We ran GFN1-xTB (tight binding) on ordered Ga0.75Al0.125In0.125As0.875Sb0.125 [Cm] (-0.5% uniaxial strain parallel to [001]) and found that its ΔE vs. the undeformed cell is 0.149 meV atom⁻¹ and its uniaxial stress σ (positive in tension) is -0.377 GPa.

We ran PET-OMAD-S (machine-learned potential) on Zr4TiMg5 [P4/mmm] (-1% biaxial strain in the (001) plane) and found that its ΔE vs. the undeformed cell is 0.336 meV atom⁻¹ and its average in-plane stress (tensile positive) is -0.232 GPa.

We ran r2SCAN on SrNb2O6 [P-31m] (-1.6% biaxial strain in the (0001) plane) and found that its ΔE vs. the undeformed cell is 7.582 meV atom⁻¹ and its average in-plane stress (tensile positive) is -5.113 GPa.

When YCu2Sn2 [P4/nmm] (+2% biaxial strain in the (001) plane) is calculated with MACE-MPA-0 (machine-learned potential), the ΔE vs. the undeformed cell is 4.181 meV atom⁻¹ and the average in-plane stress (tensile positive) is 1.564 GPa.

We ran PET-OMAD-S (machine-learned potential) on SnNbTiHf [P4mm] (under biaxial strain of -1.6% in the (001) plane) and found that its ΔE vs. the undeformed cell is 5.572 meV atom⁻¹ and its average in-plane stress (tensile positive) is -2.920 GPa.

When Ni2CoFeB4 [Pm] (+1.5% uniaxial strain parallel to [100]) is calculated with MACE-MPA-0 (machine-learned potential), the ΔE vs. the undeformed cell is 1.738 meV atom⁻¹ and the uniaxial stress σ (positive in tension) is 4.574 GPa.

When CuLa2N3 [Immm] (under biaxial strain of +2.4% in the (100) plane) is calculated with MACE-MPA-0 (machine-learned potential), the ΔE vs. the undeformed cell is 14.64 meV atom⁻¹ and the average in-plane stress (tensile positive) is 6.273 GPa.

We ran PET-OMat-S (machine-learned potential) on HfAg2S2Se [C2/m] (+2% uniaxial strain parallel to [010]) and found that its ΔE vs. the undeformed cell is 1.662 meV atom⁻¹ and its uniaxial stress σ (positive in tension) is 1.114 GPa.

When orthorhombic BeSiN2 [Pna21] (-2.4% uniaxial strain along [010], other dimensions held) is calculated with r2SCAN, the ΔE vs. the undeformed cell is 7.909 meV atom⁻¹ and the uniaxial stress σ (positive in tension) is -12.47 GPa.

We ran rigid-ion Morse (force field) on ordered ZnSi0.25Ge0.75O3 [Cm] ((010) plane strained biaxially by +3%, remaining dimensions unchanged) and found that its ΔE vs. the undeformed cell is 6.148 meV atom⁻¹ and its average in-plane stress (tensile positive) is 1.999 GPa.

We ran rev-vdW-DF2 on 1T-VTe2 [P-3m1] (+1% uniaxial strain along [0001], other dimensions held) and found that its ΔE vs. the undeformed cell is 0.159 meV atom⁻¹ and its uniaxial stress σ (positive in tension) is 0.273 GPa.

We ran EAM (force field) on Ni3Pt2Co2 [C2/m] (+2.4% uniaxial strain parallel to [010]) and found that its ΔE vs. the undeformed cell is 1.945 meV atom⁻¹ and its uniaxial stress σ (positive in tension) is 2.310 GPa.

We ran rev-vdW-DF2 on ordered La2Si0.5Ge0.5Br2 [P2/m] ([100], [010] shear strain component = +1.2%) and found that its ΔE vs. the undeformed cell is 0.340 meV atom⁻¹ and its stress in shear is 0.274 GPa.

When monoclinic BiBaO3 [C2/m] ([001] axis strained by +4.5%, remaining dimensions unchanged) is calculated with r2SCAN, the ΔE vs. the undeformed cell is 19.87 meV atom⁻¹ and the uniaxial stress σ (positive in tension) is 8.559 GPa.

We ran PET-MAD-S 1.6+D3(BJ) (machine-learned potential) on SnCdAg2TeS2Se [Cm] (-1.2% uniaxial strain parallel to [010]) and found that its ΔE vs. the undeformed cell is 0.500 meV atom⁻¹ and its uniaxial stress σ (positive in tension) is -0.476 GPa.

When Zr3IrCoNiAl3 [P-6] (+2.4% biaxial strain in the (0001) plane) is calculated with r2SCAN (remark: doubtful), the ΔE vs. the undeformed cell is 8.402 meV atom⁻¹.

We ran EAM (force field) on Au3W [Pmmn] (-0.75% uniaxial strain parallel to [010]) and found that its ΔE vs. the undeformed cell is 0.285 meV atom⁻¹ and its uniaxial stress σ (positive in tension) is -0.711 GPa.

We ran r2SCAN on ordered Cd0.75Zn0.25S0.5Te0.5 [R3m] ((0001) plane strained biaxially by +1%, remaining dimensions unchanged) and found that its ΔE vs. the undeformed cell is 2.061 meV atom⁻¹ and its average in-plane stress (tensile positive) is 1.127 GPa.

We ran PET-MAD-S 1.6 (machine-learned potential) on W3TaC2N2 [Cm] ([001] axis strained by +1.6%, remaining dimensions unchanged) and found that its ΔE vs. the undeformed cell is 4.431 meV atom⁻¹ and its uniaxial stress σ (positive in tension) is 8.399 GPa.

When ordered In0.2Al0.8As0.8Sb0.2 [R3m] (under biaxial strain of +1% in the (0001) plane) is calculated with GFN1-xTB (tight binding), the ΔE vs. the undeformed cell is 1.374 meV atom⁻¹ and the average in-plane stress (tensile positive) is 0.973 GPa.

When SrBa2I6 [P-62m] (+0.8% uniaxial strain parallel to [11-20]) is calculated with r2SCAN, the ΔE vs. the undeformed cell is 0.169 meV atom⁻¹ and the uniaxial stress σ (positive in tension) is 0.184 GPa.

We ran PET-OMAD-S (machine-learned potential) on Co6W7 [R-3m] (under biaxial strain of +2.4% in the (10-10) plane) and found that its ΔE vs. the undeformed cell is 21.90 meV atom⁻¹ and its average in-plane stress (tensile positive) is 10.93 GPa.

When HfCdCu2Se4 [I-42m] (-0.5% uniaxial strain parallel to [001]) is calculated with r2SCAN, the ΔE vs. the undeformed cell is 0.086 meV atom⁻¹ and the uniaxial stress σ (positive in tension) is -0.174 GPa.

We ran MACE-MPA-0 (machine-learned potential) on Ir3CeB [Pm-3m] ((001) plane strained biaxially by -2.4%, remaining dimensions unchanged) and found that its ΔE vs. the undeformed cell is 29.37 meV atom⁻¹ and its average in-plane stress (tensile positive) is -13.63 GPa.